Within r2SCAN on r2SCAN+rVV10 geometries, intact adsorbed SiH3(NiPr2) on bare RuAl(110) (coverage 1.00 per nm²) (remark: at best metastable, as a reacted form is lower) is found to have a work function after adsorption of 3.99 eV.